DFT results

Task: estimate the MS0 result for BiSb3TeS5 [No. 6] (remark: doubtful: it includes the strain energy of another functional's geometry).
Answer: ΔE_mix vs. P21/m BiSb3S6 and P21/m BiSb3Te6 27.62 meV per atom